formula, space group, case, measured, functional, remark, surface energy [J/m2]
orthorhombic WP2, -, "(010) face, slab thickness = 16.8 Å", -, PBEsol, doubtful: it includes the strain energy of another functional's geometry, 1.7
orthorhombic Ni2Cu3, Immm, "(001) face, slab thickness = 18.6 Å", -, PBEsol, -, 2.0
rutile HfO2, -, "(100) face, slab thickness = 12.1 Å", -, LDA, -, 1.7
Pd2GeSi, P21, "(100) surface, 9.9 Å film", -, PBEsol, -, 0.8
orthorhombic Ta2O5, Cmmm, "(010) face, slab thickness = 6.6 Å", -, PBE, -, 0.6
TiTaSi2, R-3m, "(11-20) surface, 3.6 Å film", -, rev-vdW-DF2, doubtful: it includes the strain energy of another functional's geometry, 2.0
trigonal PdNiBi2, P-3m1, "(10-10) face, slab thickness = 14.7 Å", -, PET-OMat-S (machine-learned potential), -, 0.7
monoclinic TiPdSi2, P21/m, "(010) face, slab thickness = 3.5 Å", -, PET-OMat-S (machine-learned potential), -, 1.3
BaCuO2, Cmcm, "(001) surface, 4.0 Å film", -, MACE-MPA-0 (machine-learned potential), -, 0.6
TiMoAlC, P-3m1, "(11-20) surface, 6.0 Å film", -, PET-MAD-S 1.6 (machine-learned potential), -, 2.6
orthorhombic HfTiGe2Si2, F222, "(110) face, slab thickness = 6.5 Å", -, PBE, -, 1.5
AgInSe2, P4/nmm, "(100) surface, 7.9 Å film", -, r2SCAN, doubtful: it includes the strain energy of another functional's geometry, 0.4
InN, -, "(10-10) face, slab thickness = 12.3 Å", -, PBEsol, -, 1.4
tetragonal ZrGeO4, I41/a, "(001) face, slab thickness = 10.7 Å", -, optB88-vdW, doubtful: it includes the strain energy of another functional's geometry, 1.3
zinc-blende HfC, F-43m, "(110) surface, 3.5 Å film", "HfC (phase not stated): mean surface energy = 2.13 J/m² (1723 K, multiphase equilibrium)", r2SCAN, doubtful: it includes the strain energy of another functional's geometry, 2.1
α-cristobalite SiO2, P41212, "(001) surface, 5.3 Å film", SiO2 (amorphous): mean surface energy = 0.26 J/m² (siloxane (Si-O-Si) surface), PBE+D3(BJ), doubtful: it includes the strain energy of another functional's geometry, 2.0
Ta2NbCN2, Amm2, "(010) surface, 13.8 Å film", -, PET-MAD-S 1.6 (machine-learned potential), -, 3.2
orthorhombic AgLiS, Cmcm, "(100) face, slab thickness = 6.8 Å", -, LDA, -, 0.5
MnP-type PdGe, Pnma, "(100) face, slab thickness = 8.8 Å", -, MACE-MPA-0 (machine-learned potential), -, 1.3
rhombohedral Sn2Si3C2Ge3, R3m, "(11-20) face, slab thickness = 3.7 Å", -, PET-MAD-S 1.6 (machine-learned potential), -, 0.6
CdZnS2, R3m, "(11-20) surface, 4.0 Å film", -, PBE+D3(BJ), -, 0.5
rhombohedral NaMoO2, R-3m, "(11-20) face, slab thickness = 8.5 Å", -, r2SCAN, doubtful: it includes the strain energy of another functional's geometry, 1.2
δ-WN, P-6m2, "(11-20) surface, 5.7 Å film", -, PBE, -, 1.6
beta-La, -, "(001) face, slab thickness = 10.3 Å", -, LDA, doubtful: it includes the strain energy of another functional's geometry, 0.9